As vacancy in the interfacial region of pseudomorphic In0.5Ga0.5P on GaAs(001), 7.7 Å from interface 1 on the GaAs side, site with 4 Ga neighbors / DFT-r2SCAN (remark: one site in one model; shallow levels aren't counted; the defect moves or rebonds away from this site) / q(E_F = E_VBM), GaAs 1 e / stable charge state for the Fermi level at the GaAs conduction band minimum -3 e